SevenNet-0 (machine-learned potential) gives AgAu3O4 (P-1) (P-1-type order, 43% pairs of dissimilar atoms) a ΔE relative to the P-1 ordered structure (46% unlike pairs) of 11.06 meV per atom.